Calculated properties

Calculations on an ordered monolayer of the phosphonic acid C6H7O3P (R-PO(OH)2 → RPO3H* + ½ H2, R = phenyl) on adsorbate-free W(110) surface (4.04 molecules per nm², 2 per cell) with r²SCAN+rVV10 on rev-vdW-DF2 geometries (remark: not checked against measurements) yield an energy change per molecule on reaction of the gas with the uncoated surface (negative if energy is released) of -3.27 eV and a substrate work function before coating of 5.02 eV.
With optB88-vdW on rev-vdW-DF2 geometries, we obtain for an ordered monolayer of the alkyne C14H26 (Si-H* + R-C≡CH → Si-CH=CHR*, R = dodecyl) on H/Si(100)-(2×1) (1 H on each dimer atom) (3.38 molecules per nm², 2 per cell) (remark: not checked against measurements) an energy change per molecule on reaction of the gas with the uncoated surface (negative if energy is released) of -3.37 eV.
With BEEF-vdW on rev-vdW-DF2 geometries, we obtain for an ordered monolayer of the thiol C11H22S (R-SH → RS* + H*, R = undec-10-enyl, H* on a surface anion) on pristine m-HfO2(-111) (4.58 molecules per nm², 2 per cell) (remark: not checked against measurements; protons moved, so the layer isn't quite the equation's product) an energy change per molecule on reaction of the gas with the uncoated surface (negative if energy is released) of -1.17 eV.
With optB88-vdW on rev-vdW-DF2 geometries, we obtain for an ordered monolayer of the thiol C2H6S (R-SH → RS* + H*, R = ethyl, H* on a surface anion) on clean α-Al2O3(0001) surface (2.56 molecules per nm², 1 per cell) (remark: not checked against measurements) an energy change per molecule on reaction of the gas with the uncoated surface (negative if energy is released) of -1.70 eV.
Calculations on an ordered monolayer of the thiol C12H26S (R-SH → RS* + ½ H2, R = dodecyl) on bare Ru(0001) (5.29 molecules per nm², 1 per cell) with rev-vdW-DF2 (remark: not checked against measurements) yield an energy change per molecule on reaction of the gas with the uncoated surface (negative if energy is released) of -3.06 eV, a reaction energy per unit area relative to the uncoated surface and gas-phase molecules (negative = favorable) of -16.2 eV/nm² and a substrate work function before coating of 5.35 eV.
With optB88-vdW on rev-vdW-DF2 geometries, we obtain for an ordered monolayer of the amine C10H6F17N (R-NH2 → RNH2*, R = 1H,1H,2H,2H-perfluorodecyl) on bare (111) surface of Cu2O (3.23 molecules per nm², 1 per cell) (remark: not checked against measurements; a non-stoichiometric surface may be more stable; includes a rearrangement of the surface) an energy change per molecule on reaction of the gas with the uncoated surface (negative if energy is released) of -2.86 eV.
Calculations on an ordered monolayer of the amine C12H27N (R-NH2 → RNH2*, R = dodecyl) on pristine m-WO3(001) (1.84 molecules per nm², 1 per cell) with rev-vdW-DF2 (remark: not checked against measurements) yield an energy change per molecule on reaction of the gas with the uncoated surface (negative if energy is released) of -2.37 eV and a reaction energy per unit area relative to the uncoated surface and gas-phase molecules (negative = favorable) of -4.4 eV/nm².
With rev-vdW-DF2, we obtain for an ordered monolayer of the carboxylic acid C19H38O2 (R-COOH → RCOO* + ½ H2, R = octadecyl) on adsorbate-free Ta(110) surface (3.72 molecules per nm², 2 per cell) (remark: not checked against measurements; a carboxylate has bent over, and binds through its carbon too) an energy change per molecule on reaction of the gas with the uncoated surface (negative if energy is released) of -4.25 eV and a reaction energy per unit area relative to the uncoated surface and gas-phase molecules (negative = favorable) of -15.8 eV/nm².
With r²SCAN+rVV10 on rev-vdW-DF2 geometries, we obtain for an ordered monolayer of the phosphonic acid C6H2F5O3P (R-PO(OH)2 → RPO3H* + ½ H2, R = pentafluorophenyl) on adsorbate-free Cu(111) surface (3.64 molecules per nm², 2 per cell) (remark: not checked against measurements) an energy change per molecule on reaction of the gas with the uncoated surface (negative if energy is released) of -2.05 eV and a substrate work function before coating of 4.93 eV.
With r²SCAN+rVV10 on rev-vdW-DF2 geometries, we obtain for an ordered monolayer of the phosphonic acid C2H7O3P (R-PO(OH)2 → RPO3H* + ½ H2, R = ethyl) on bare (100) surface of TiN (3.2 molecules per nm², 2 per cell) (remark: not checked against measurements) an energy change per molecule on reaction of the gas with the uncoated surface (negative if energy is released) of -3.56 eV and a substrate work function before coating of 2.79 eV.
Calculations on an ordered monolayer of the thiol C6H5F9S (R-SH → RS* + ½ H2, R = 1H,1H,2H,2H-perfluorohexyl) on adsorbate-free Ag(111) surface (2.32 molecules per nm², 1 per cell) with r²SCAN+rVV10 on rev-vdW-DF2 geometries (remark: not checked against measurements; without the metal adatoms that real thiolates bind) yield an energy change per molecule on reaction of the gas with the uncoated surface (negative if energy is released) of -1.43 eV.
With rev-vdW-DF2, we obtain for an ordered monolayer of the phosphonic acid C18H39O3P (R-PO(OH)2 → RPO3H* + ½ H2, R = octadecyl) on bare Au(111) (3.92 molecules per nm², 2 per cell) (remark: not checked against measurements; without the herringbone reconstruction) an energy change per molecule on reaction of the gas with the uncoated surface (negative if energy is released) of -1.85 eV, a reaction energy per unit area relative to the uncoated surface and gas-phase molecules (negative = favorable) of -7.3 eV/nm² and a substrate work function before coating of 5.49 eV.
Calculations on an ordered monolayer of the thiol C12H26S (R-SH → RS* + ½ H2, R = dodecyl) on adsorbate-free Ir(111) surface (4.49 molecules per nm², 2 per cell) with BEEF-vdW on rev-vdW-DF2 geometries (remark: not checked against measurements; a thicker slab probably binds a little more strongly) yield an energy change per molecule on reaction of the gas with the uncoated surface (negative if energy is released) of -2.10 eV.
Calculations on an ordered monolayer of the sulfonic acid C12H26O3S (R-SO3H → RSO3* + ½ H2, R = dodecyl) on adsorbate-free Co(0001) surface (3.17 molecules per nm², 1 per cell) with BEEF-vdW on rev-vdW-DF2 geometries (remark: not checked against measurements) yield an energy change per molecule on reaction of the gas with the uncoated surface (negative if energy is released) of -1.79 eV and a substrate work function before coating of 5.14 eV.
Calculations on an ordered monolayer of the carboxylic acid C7H6O2 (R-COOH → RCOO* + H*, R = phenyl, H* on a surface anion) on pristine m-ZrO2(-111) (2.25 molecules per nm², 1 per cell) with optB88-vdW on rev-vdW-DF2 geometries (remark: not checked against measurements) yield an energy change per molecule on reaction of the gas with the uncoated surface (negative if energy is released) of -2.85 eV.
With BEEF-vdW on rev-vdW-DF2 geometries, we obtain for an ordered monolayer of the amine C6H7N (R-NH2 → RNH2*, R = phenyl) on clean (101) facet of anatase-phase TiO2 (5.17 molecules per nm², 2 per cell) (remark: not checked against measurements) an energy change per molecule on reaction of the gas with the uncoated surface (negative if energy is released) of -0.48 eV.
Calculations on an ordered monolayer of the aminosilane C8H21NSi (O-H* + R-SiMe2(NMe2) → O-SiMe2R* + HNMe2, R = butyl) on α-quartz SiO2(0001) surface with a geminal silanol density of 9.7 nm⁻² (3.25 molecules per nm², 2 per cell) with rev-vdW-DF2 (remark: not checked against measurements) yield an energy change per molecule on reaction of the gas with the uncoated surface (negative if energy is released) of -0.46 eV and a reaction energy per unit area relative to the uncoated surface and gas-phase molecules (negative = favorable) of -1.5 eV/nm².
Calculations on an ordered monolayer of the carboxylic acid C19H38O2 (R-COOH → RCOO* + ½ H2, R = octadecyl) on adsorbate-free Mo(110) surface (3.58 molecules per nm², 1 per cell) with rev-vdW-DF2 (remark: not checked against measurements; a carboxylate has bent over, and binds through its carbon too) yield an energy change per molecule on reaction of the gas with the uncoated surface (negative if energy is released) of -3.93 eV and a reaction energy per unit area relative to the uncoated surface and gas-phase molecules (negative = favorable) of -14.0 eV/nm².